crystal & system & theory & remark & core-level Co 2p3/2 binding energy (from the Fermi level, calibrated to one measured line) [eV] \\
\hline
bare (0001)-oriented cobalt surface & surface Co atom (bonded to 9 Co, and to Zn of the adsorbate; level with the adsorbate-free surface's top heavy atom; one of 3 alike) beside the adsorbed product of the step ZnEt* → Zn* + Et* (earlier: ZnEt2 dissociates at its bond to Et), surface coverage 1.19 nm⁻² & PBEsol ΔSCF on r2SCAN+rVV10 geometries & its lab check passed, but had no case like this; its calibration, in a metal, may not carry over; the product may have lower forms; about the mean of a spin-split line & 778.19 \\